Computed values

Compound, System, Method, Remark, Nuclear quadrupole coupling constant C_Q of ⁷¹Ga [MHz], Electric field gradient asymmetry parameter
InGaZnO4 in the amorphous phase, "Ga atom (bonded to 4 O; 3.11 Å from the defect) at an O vacancy holding two H (charge +2; as one H on metal and a hydroxyl; the missing O was bonded to 3 In and 1 Zn; nearest metals Zn at 1.7 Å, In at 2.2 Å, In at 2.3 Å, In at 2.5 Å and Zn at 3.0 Å)", r²SCAN, such values missed their lab check; a learned potential made the glass, -18.6, 0.36